Computed values

According to DFT (r2SCAN), SrAu11Ga in C2/m has a magnetic moment per atom of 0.00 μB/atom.
According to r²SCAN+rVV10, CaAl2Si2-type BaMg2As2 has a calculated minimum direct band gap of 2.03 eV.